DFT results

compound, case, method, remark, dissociation energy at 0 K [eV]
RuH(PF3)3⁻(g) → Ru(PF3)3(g) + H⁻(g), -, ωB97M-V//ωB97X-D3(BJ), not checked against measurements; a ground state's spin is unsure, 4.95
gas-phase dissociation BCl(NEt2)⁺ → B(NEt2)⁺ + Cl, -, ωB97M-V//ωB97X-D3(BJ), not checked against measurements, 5.70
RhCl4⁻(g) → RhCl3(g) + Cl⁻(g), -, ωB97M-V//ωB97X-D3(BJ), not checked against measurements; a ground state's spin is unsure, 3.08
gas-phase dissociation Te(SiMe3)F⁺ → TeF⁺ + SiMe3, -, ωB97M-V//ωB97X-D3(BJ), not checked against measurements, 4.10
gas-phase dissociation ReO(NMe2)⁺ → Re(NMe2) + O⁺, -, ωB97M-V//ωB97X-D3(BJ), not checked against measurements, 13.06
gas-phase dissociation PhNO2⁻ → C6H4NO2⁻ (SMILES O=[N+]([O-])c1[c]cccc1) + H, parent molecule: nitrobenzene, ωB97M-V//ωB97X-D3(BJ), not checked against measurements, 3.89
the gas-phase dissociation SeOF⁻ → SeO + F⁻, -, ωB97M-V//ωB97X-D3(BJ), not checked against measurements, 1.84
gas-phase dissociation Zr(NCO)(OMe)3⁺ → Zr(OMe)3⁺ + NCO, -, ωB97M-V//ωB97X-D3(BJ), not checked against measurements, 1.66
gas-phase dissociation Ru(allyl)Cl(CO)3⁺ → Ru(allyl)Cl(CO)2 + CO⁺, -, ωB97M-V//ωB97X-D3(BJ), not checked against measurements, 7.25
the gas-phase dissociation AuO⁺ → Au + O⁺, -, ωB97M-V//ωB97X-D3(BJ), "not checked against measurements; includes a large, rough spin-orbit shift", 6.15
the gas-phase dissociation Si(NH2)(OMe)⁻ → Si(OMe) + NH2⁻, -, ωB97M-V//ωB97X-D3(BJ), not checked against measurements; more diffuse functions might bind the anion more; the ion is at best metastable, 3.24
gas-phase dissociation GaMe3(NMe3)⁺ → GaMe3⁺ + NMe3, -, ωB97M-V//ωB97X-D3(BJ), not checked against measurements, 1.78
gas-phase dissociation CuCl(NMe3)⁻ → Cu(NMe3) + Cl⁻, -, ωB97M-V//ωB97X-D3(BJ), not checked against measurements; the ion is at best metastable; a dipole-bound anion wouldn't show in this basis, 0.99
the gas-phase dissociation SnEtCl3⁻ → SnEtCl2 + Cl⁻, -, ωB97M-V//ωB97X-D3(BJ), not checked against measurements, 1.92
the gas-phase dissociation BS⁺ → B + S⁺, -, ωB97M-V//ωB97X-D3(BJ), not checked against measurements, 5.07
the gas-phase dissociation 1-C6H12⁺ → nPr + allyl⁺, "parent molecule: 1-hexene, allyl: allyl radical", ωB97M-V//ωB97X-D3(BJ), not checked against measurements, 1.98
gas-phase dissociation WF5(OEt)⁺ → WF5 + OEt⁺ (rearranged), -, ωB97M-V//ωB97X-D3(BJ), not checked against measurements; the ion is at best metastable, -0.79
gas-phase dissociation Si(vinyl)F2⁺ → Si(vinyl)F⁺ + F, -, ωB97M-V//ωB97X-D3(BJ), not checked against measurements, 6.30
gas-phase dissociation MnMe(CO)3⁺ → MnMe(CO)2 + CO⁺, -, ωB97M-V//ωB97X-D3(BJ), not checked against measurements; far from the other functionals; a ground state's spin is unsure, 8.41
gas-phase dissociation pyridazine⁻ → C4H3N2⁻ (SMILES [c]1ccnnc1) + H, -, ωB97M-V//ωB97X-D3(BJ), not checked against measurements; more diffuse functions might bind the anion more; the ion is at best metastable; a dipole-bound anion wouldn't show in this basis, 2.83
reaction IrF(CO)2⁺(g) → Ir(CO)2⁺(g) + F(g), -, ωB97M-V//ωB97X-D3(BJ), not checked against measurements; a ground state's spin is unsure, 3.60
gas-phase dissociation BMeF⁺ → BMe⁺ + F, -, ωB97M-V//ωB97X-D3(BJ), not checked against measurements, 7.90
gas-phase dissociation WCl5(NCMe)⁻ → WCl5⁻ + MeCN, NCMe: acetonitrile, ωB97M-V//ωB97X-D3(BJ), not checked against measurements; far from the other functionals, 0.45
gas-phase dissociation TaPhF4⁺ → TaPhF3 + F⁺, -, ωB97M-V//ωB97X-D3(BJ), not checked against measurements, 14.29